DFT results

Crystal	Symmetry	Theory	Result
sphene (CaTiSiO5)	C2/c	the study of doping limits (r²SCAN, against HSE06's band edges)	E_pin(p-type) − E_VBM 1.76 eV; CBM energy minus n-type Fermi-level pinning energy -0.29 eV
Ge3TeSe2	C2/m	the study of doping limits (r²SCAN+rVV10, against HSE06's band edges)	E_pin(p-type) − E_VBM -1.52 eV; CBM energy minus n-type Fermi-level pinning energy 0.32 eV; min(n-type doping limit below CBM, p-type doping limit above VBM) -1.52 eV
Ba2ThS4	I-42d	the study of doping limits (r²SCAN, against HSE06's band edges)	E_pin(p-type) − E_VBM 0.99 eV; CBM energy minus n-type Fermi-level pinning energy 0.63 eV; larger of the n-type and p-type doping limits 0.99 eV
CuGa5Se8	C2	the study of doping limits (r²SCAN, against HSE06's band edges)	E_pin(p-type) − E_VBM 0.12 eV; CBM energy minus n-type Fermi-level pinning energy 0.15 eV; min(n-type doping limit below CBM, p-type doping limit above VBM) 0.12 eV
Al2SnTe	I-42d	the study of doping limits (r²SCAN+rVV10, against HSE06's band edges)	E_pin(p-type) − E_VBM 0.27 eV; CBM energy minus n-type Fermi-level pinning energy 0.41 eV
BiTa7O19	P-6c2	the study of doping limits (r²SCAN, against HSE06's band edges)	E_pin(p-type) − E_VBM 1.68 eV
sulvanite-type Cu3TaTe4	-	the study of doping limits (r²SCAN+rVV10, against HSE06's band edges)	E_pin(p-type) − E_VBM -0.29 eV; CBM energy minus n-type Fermi-level pinning energy 0.24 eV
AgCdInS3	Cc	the study of doping limits (r²SCAN, against HSE06's band edges)	E_pin(p-type) − E_VBM 0.64 eV; CBM energy minus n-type Fermi-level pinning energy 0.08 eV
rock-salt CaO	Fm-3m	the study of doping limits (r²SCAN, against HSE06's band edges)	E_pin(p-type) − E_VBM -0.06 eV; CBM energy minus n-type Fermi-level pinning energy -0.307 eV
Mg2ZnS3	Cmc2_1	the study of doping limits (r²SCAN, against HSE06's band edges)	E_pin(p-type) − E_VBM 0.21 eV; CBM energy minus n-type Fermi-level pinning energy 0.27 eV; larger of the n-type and p-type doping limits 0.27 eV
Ba3Lu4O9	R3	the study of doping limits (r²SCAN, against HSE06's band edges)	E_pin(p-type) − E_VBM 0.72 eV
Te2SO7	Pmn21	the study of doping limits (r²SCAN+rVV10, against HSE06's band edges)	E_pin(p-type) − E_VBM 0.98 eV
BiScO4	P2/c	the study of doping limits (r²SCAN, against HSE06's band edges)	E_pin(p-type) − E_VBM 1.63 eV; CBM energy minus n-type Fermi-level pinning energy 0.03 eV
Zn4V2O9	P21	the study of doping limits (r²SCAN, against HSE06's band edges)	E_pin(p-type) − E_VBM 1.48 eV
Mg5Te4Se	I-4	the study of doping limits (r²SCAN+rVV10, against HSE06's band edges)	E_pin(p-type) − E_VBM 0.39 eV; CBM energy minus n-type Fermi-level pinning energy -0.18 eV; min(n-type doping limit below CBM, p-type doping limit above VBM) -0.18 eV
Mg2CdS3	Cmc2_1	the study of doping limits (r²SCAN, against HSE06's band edges)	E_pin(p-type) − E_VBM 0.32 eV; CBM energy minus n-type Fermi-level pinning energy -0.17 eV
CuZn2InSe4	I-42m	the study of doping limits (r²SCAN, against HSE06's band edges)	E_pin(p-type) − E_VBM 0.30 eV; CBM energy minus n-type Fermi-level pinning energy 0.17 eV
YCuTe2	P3m1	the study of doping limits (r²SCAN+rVV10, against HSE06's band edges)	E_pin(p-type) − E_VBM -0.19 eV; CBM energy minus n-type Fermi-level pinning energy 0.93 eV; min(n-type doping limit below CBM, p-type doping limit above VBM) -0.19 eV
kesterite Cu2ZnSiTe4	-	the study of doping limits (r²SCAN, against HSE06's band edges)	E_pin(p-type) − E_VBM -0.08 eV; CBM energy minus n-type Fermi-level pinning energy 0.83 eV; larger of the n-type and p-type doping limits 0.83 eV
NaYW2O8	C2/m	the study of doping limits (r²SCAN, against HSE06's band edges)	E_pin(p-type) − E_VBM 1.78 eV; CBM energy minus n-type Fermi-level pinning energy 0.70 eV
ScInTe3	R3m	the study of doping limits (r²SCAN+rVV10, against HSE06's band edges)	E_pin(p-type) − E_VBM -0.25 eV
La3InO6	R-3	the study of doping limits (r²SCAN, against HSE06's band edges)	E_pin(p-type) − E_VBM 1.02 eV; CBM energy minus n-type Fermi-level pinning energy 0.93 eV
Zn2SnGeN4	Pc	the study of doping limits (r²SCAN+rVV10, against HSE06's band edges)	E_pin(p-type) − E_VBM 0.91 eV; CBM energy minus n-type Fermi-level pinning energy -0.27 eV
Y2Mo3O12	Pba2	the study of doping limits (r²SCAN, against HSE06's band edges)	E_pin(p-type) − E_VBM 1.88 eV